[r²SCAN+D3(BJ)] HfVSe3Te (space group Pm): density = 6.809 g/cm³, mean distance to the nearest neighbour = 2.592 Å, lattice constant a = 6.301 Å, lattice constant b = 3.628 Å, lattice constant c = 12.67 Å, β of the conventional cell = 90.08 °
[r2SCAN] monoclinic Pd2Ag5 (space group C2/m): mean distance from Ag to its 12 nearest neighbours = 2.861 Å
[r2SCAN] tetragonal FeCo5Ni2(100) surface (space group I4/mmm), 6.9-Å-thick slab: work function = 4.46 eV
[PBEsol] NaLuO2 (space group R-3m), (10-10) surface, 9.5 Å film: surface energy = 1.84 J/m2
[BEEF-vdW] monoclinic ordered Ta0.25Nb0.75Al3 (space group P2/m), neutral niobium-on-aluminum antisite defect (site 6 of 6), 32-site supercell: density of states within about 0.4 eV of the Fermi level = 0.259 states/eV per atom
[r2SCAN] monoclinic K2CdSnS4(100) surface (space group C2), 14.2-Å-thick slab: ionization energy = 5.97 eV
[HSE06] CaIr2B2 (space group Fddd), (010) surface, 6.9 Å film: density of states within about 0.2 eV of the Fermi level = 0.285 states/eV per atom
[PBEsol] chalcopyrite silver thiogallate(110) surface, 8.0-Å-thick slab: surface energy = 0.42 J/m2
[MS-PBEl] RuCoCu2Al5 (space group Imm2), (010) surface, 18.5 Å film (remark: doubtful: it includes the strain energy of another functional's geometry): surface energy = 1.31 J/m2
[PET-OMat-S (machine-learned potential)] pyrite-type magnesium ditelluride(110) surface (space group Pa-3), 9.9-Å-thick slab: surface energy = 0.38 J/m2
[HSE06] monoclinic InAl3N3P (space group Pm), neutral phosphorus monovacancy, 32-atom simulation cell, with respect to the elemental phases (remark: doubtful: it includes the strain energy of another functional's geometry): defect formation energy = 3.07 eV
[HSE06] monoclinic BaGeAs2O8 (space group C2/m), neutral germanium-on-arsenic antisite defect, 36-site supercell: mean outward shift of the defect site's first shell of neighbours = 0.077 Å, largest shift of a host atom = 0.170 Å
[PBEsol] tetragonal BaIrPdIn2 (space group P4/nmm) (remark: without LO-TO splitting): top optical phonon = 174 cm-1
[HSE06] orthorhombic ordered Cd0.2Hg0.4Zn0.4Se(100) surface (space group Imm2), 6.2-Å-thick slab: surface energy = 0.29 J/m2
[r2SCAN] GaAlS3, neutral sulfur monovacancy (next to 2 Al and 1 Ga) in a sheet, 20-site supercell (remark: doubtful): ionization energy = 6.18 eV
[r2SCAN] tetragonal Ti2CrRh(110) surface (space group P4/mmm), 8.5-Å-thick slab: net moment = 0.52 μB/atom
[MS-PBEl] Sr2CaLaIr (space group P4/mmm): density of states within about 0.4 eV of the Fermi level = 0.761 states/eV per atom
[r2SCAN] orthorhombic RbHg2InTe4 (space group I222), neutral native rubidium interstitial, 32-site supercell: theoretical widest gap near the Fermi level = 1.442 eV, theoretical gap between filled and empty levels = 0.000 eV
[r2SCAN] tetragonal Hf4AgPd3Cu4 (space group I4mm): bulk modulus = 158 GPa
[PBEsol] CsC2N5 (space group C2/c), (001) surface, 15.0 Å film: ionization energy = 6.54 eV
[r2SCAN] orthorhombic MgNi5P2 (space group Immm): density of states within about 0.4 eV of the Fermi level = 0.540 states/eV per atom
[PBEsol] tetragonal MnPtPd2 (space group P4/mmm), cobalt on the manganese site, 1 out of 8: density of states within about 0.4 eV of the Fermi level = 0.987 states/eV per atom, spin polarisation near the Fermi level = 7.25 %, net spin moment of the cell = 33.57 μB, largest spin moment on one atom = 3.849 μB
[HSE06] Zr2GaC (space group R3m), Ge substituting for Ga, 1 in 7: density of states within about 0.4 eV of the Fermi level = 0.279 states/eV per atom
[PET-OMat-S (machine-learned potential)] monoclinic Pt3AgCu8 (space group C2/m): energy of formation = -0.10 eV/atom
[HSE12] hexagonal RuCo5Cu2 (space group P-6m2), gold on the copper site, 25% Au-doped (remark: doubtful: the cells may be in different spin or electronic states, so their differences needn't come from the stated change): density of states within about 0.4 eV of the Fermi level = 0.290 states/eV per atom, spin polarisation near the Fermi level = -17.88 %, net spin moment of the cell = 23.79 μB, largest spin moment on one atom = 2.362 μB
[LDA] tetragonal Ti2Sn(001) surface (space group I4/mmm), 18.0-Å-thick slab: work function = 3.80 eV
[r2SCAN] Al6C3N2 (space group R-3m), Rh substituting for Al (next to 1 N), 1 in 24 (remark: doubtful: the moment doesn't fit the electron count, so bands are partly filled on this k-mesh): net spin moment of the cell = 2.996 μB, largest spin moment on one atom = 1.329 μB
[r²SCAN+D3(BJ)+SOC] hexagonal IrB3 (space group P6_3/mmc), neutral iridium monovacancy, 32-site supercell: density of states within about 0.4 eV of the Fermi level = 0.290 states/eV per atom
[SevenNet-0 (machine-learned potential)] monoclinic BiAlB2O6 (space group C2) (remark: doubtful: the cell and its end members may not have kept one structure): energy of mixing from BiB3O6 and BiAl3O6 in the C2 structure = -43.09 meV/atom
[r2SCAN] hexagonal ordered Hf0.5Zr0.5N (space group P6_3/mmc): lattice constant a = 3.192 Å, lattice constant c = 10.77 Å, density = 10.40 g/cm³, mean distance to the nearest neighbour = 2.253 Å, shortest distance between two atoms = 2.221 Å
[r2SCAN] K2NiF4 (space group I4/mmm) (remark: not the ground state): energy of formation = -2.73 eV/atom
[r²SCAN+SOC] Y4CTe2 (space group P-1): density of states within about 0.4 eV of the Fermi level = 0.602 states/eV per atom